[LDA] orthorhombic Ti₄O in Pmmm, Vac_Ti (q = 0) (site 2 of 6), 30-atom cell (remark: doubtful: the average over energy may be far from the value at the Fermi level itself, and can even change the other way): density of states within about 0.4 eV of the Fermi level = 0.853 states/eV per atom